According to r2SCAN meta-GGA, the Y-Zn-In-Al compound Y₂ZnInAl in P2₁/m has an EFG Vzz (Zn) of 3.43 ×10²¹ V/m², an EFG asymmetry parameter η at the Zn site of 0.49, a Zn quadrupolar coupling magnitude of 10.1 MHz, a highest zero-field quadrupole resonance frequency of the Zn nuclei of 2.91 MHz, an EFG Vzz (In) of 8.18 ×10²¹ V/m² and an EFG asymmetry parameter η at the In site of 0.30.